harmonic transition-state theory on r2SCAN+rVV10//rev-vdW-DF2 predicts that dissociation of adsorbed Mo(PF₃) into Mo* and PF₃* on Mo(110) (remark: the same calculation in rev-vdW-DF2 missed its lab check on barriers; no saddle, as the path falls straight to the products) has a log10 of the forward rate coefficient in s⁻¹ at 200 °C of 9.0, a log10 of the forward rate coefficient in s⁻¹ at 300 °C of 9.6, a log10 of the forward rate coefficient in s⁻¹ at 400 °C of 10.0 and a lg(k_rev/s⁻¹) at 300 °C, site-normalised, unit coverages of 12.2.
optB88-vdW//r2SCAN+rVV10 predicts that the reaction [C2H5S]* + HfCl4 → Cl* + [C2H5S]HfCl3* at a full inhibitor layer of ethanethiol (bound by EtSH → C2H5S* + ½ H2; 6.1 per nm²), less one molecule per cell, on clean (110) surface of tungsten (A = 1.48 nm² per cell) (remark: not checked against measurements) has an energy change of reaction from isolated reactants to adsorbed products of -1.02 eV.